Calculations on S substituting for Te in HfZrSe2Te2 (P2/m) (1 in 8) with r2SCAN+D3(BJ) yield an electronic density of states near the Fermi level (within about 0.4 eV) of 0.117 states/eV per atom. Calculations on VCr2O6(0 0 1) surface (P4_2/mnm, No. 136) (12.8 Å thin film) with PBEsol yield a workfunction of 4.4 eV.